r2SCAN meta-GGA predicts that a complex of Si substituting for Zr and C substituting for O in monoclinic ZrO2 (charge +4, at a 3-fold site of O, C1 symmetry, local vibrational mode: the 3rd highest of 3) (remark: its lab check passed, but had no case like this) has a harm. freq. of 867 cm^-1, a harmonic frequency with ¹³C substituted for ¹²C at the defect C atom of 862 cm^-1 and a harmonic wavenumber for ²⁸Si → ³⁰Si isotopic substitution at the Si atom of the defect of 862 cm^-1.
r2SCAN with HSE06 band edges gives P substituting for F in alpha-CaF2 (Δμ_i = 0 for all elements, relative to the elemental phases) (remark: not checked against measurements) an energy of defect formation with the Fermi level at the gap centre of 10.21 eV and a most stable charge state with the Fermi level at midgap of 1 e.